DFT results

At the DFT (r2SCAN) level, IrTiSrO6 (#149) shows a B/G of 2.39, a longitudinal speed of sound of 5.34 km s⁻¹, a shear-wave speed c_s of 2.77 km s⁻¹, an average sound velocity of 3.10 km s⁻¹, a T_D of 385 K and a glass limit of κ_lat of 1.1 W m-1 K-1.

At the DFT (r2SCAN) level, Zn23La6Ge (#225) shows a real part of the dielectric function at 633 nm of -5.3 and an imaginary relative permittivity (2nk) at 633 nm of 30.